r²SCAN predicts that a Ca-for-Ag substitution in AgCu2PS4 (Pmn2_1) (site fraction 1/4) has a lattice constant a of 7.739 Å, a lattice constant b of 6.455 Å, a lattice constant c of 6.082 Å, a mean distance from the doped site to its 4 nearest neighbours of 2.750 Å and a change in volume per atom of 2.840 %.
PBEsol gives Nb2Ni3Si Laves phase a formation energy of -0.5 eV per atom.
LDA gives the (11-20) surface of SrMg2F6 (P-31m) (5.2 Å slab) an electron affinity of 2.1 eV.
r²SCAN gives Ni3Pt3Al2 (Fmmm) (remark: doubtful: the cell and its end members may not have kept one structure) an energy of mixing from Ni3Al and Pt3Al in the Pm-3m structure of -63.21 meV/atom.
HSE12s gives the (10-10) surface of PtPd2Au (R-3m) (8.0 Å slab) a work function of 5.3 eV.
r2SCAN+SOC gives the (110) surface of TiRh8 (I4/mmm) (5.7 Å slab) a work function of 4.7 eV.
LDA+U predicts that LaYNi2O5 (Pm) has an energy of mixing from La2Ni2O5 and Y2Ni2O5 in the P42/m structure of 13.56 meV/atom.
PBEsol predicts that the (001) surface of Ti2As (Pnma) (16.3 Å slab) has a work function of 4.1 eV.
SOGGA predicts that a P-for-Te substitution in α-tellurium(IV) oxide (P4_12_12) (site fraction 1/8) has a net spin moment of the cell of 1 μB and a largest spin moment on one atom of 0.165 μB.
HSE06 predicts that K substituting for Sr in Ba5Sr2Ca5 (C2/m) (1 in 6) has a substitution energy of 0.4 eV.
r²SCAN gives the (100) surface of Pd3Se (Cmcm) (3.8 Å film) a density of states within about 0.2 eV of the Fermi level of 0.797 states/eV per atom.
HSE06 gives Y3Sc5N8 (Cm) a calculated widest gap near the Fermi level of 0.945 eV and a calculated gap between filled and empty levels of 0.945 eV.